| crystal | space group | functional | shear modulus (Hill average) [GPa] | Young's modulus (Hill average) [GPa] | elastic constant C11 [GPa] | elastic constant C12 [GPa] | elastic constant C13 [GPa] | elastic constant C33 [GPa] |
|---|---|---|---|---|---|---|---|---|
| trigonal BaTeWO6 | P3 | PET-OMAD-S+D3(BJ) (machine-learned potential) | 26.49 | 68.16 | 134.2 | 82.57 | 27.31 | 44.14 |